Computed values

monoclinic Ca₇N (#12) by r2SCAN+rVV10 -> net magnetization 0.0 μ_B/atom
ScRe2O6 (P21/c) by DFT (PBE) -> mass density 8.32 g/cm³, E_hull (compound itself excluded from the hull) 19 meV per atom, cohesive energy 6.36 eV atom⁻¹, electronic density of states at the Fermi level N(EF) 0.35 per eV per atom